Simulation summary

compound  symmetry  system  functional  remark  result
cubic HfRuRhIn  F-43m, #216  -  rSCAN  doubtful: it includes the strain energy of another functional's geometry  ΔH_f -0.75 eV atom⁻¹
trigonal MgGeN2  P3m1, #156  uniaxial strain ∥ [0001]: -2%  PET-MAD-S 1.6 (machine-learned potential)  -  ΔE vs. the undeformed cell 4.532 meV per atom; uniaxial stress (tension positive) -5.936 GPa
tetragonal Na2SrMgBi2  P-4m2, #115  -  DFT (PBEsol)  -  average volume per atom 33.9 Å3/atom
tetragonal TiRh2Al3  P4/mmm, #123  -  MACE-MPA-0 (machine-learned potential)  -  average volume per atom 14.5 Å3/atom